DFT results

monoclinic indium aluminum gallium nitride (InAl3Ga2N6) [Cm, monoclinic] was studied in PBEsol, where its average high-frequency dielectric constant equals 5.466 and its directionally averaged long-wavelength refractive index equals 2.338. rhombohedral intermetallic Mg2Sc2Cu3 [R-3m, rhombohedral] was studied in PET-MAD-S 1.6 (machine-learned potential), where its V/N equals 17.9 Å³/atom.